First-principles data

* HfGeSi2O8 in Imm2, orthorhombic, P = 5 GPa: DFT-PBEsol cell volume per atom 9.4 Å^3/atom
* Sc3HfRu8 in R3m: DFT (r2SCAN) cell volume per atom 16.1 Å^3/atom
* Si4Ge3C in P-43m, cubic: PET-OMAD-S (machine-learned potential) cell volume per atom 17.9 Å^3/atom
* SrCoCO2 in P4/mmm: PET-OMat-S (machine-learned potential) cell volume per atom 12.0 Å^3/atom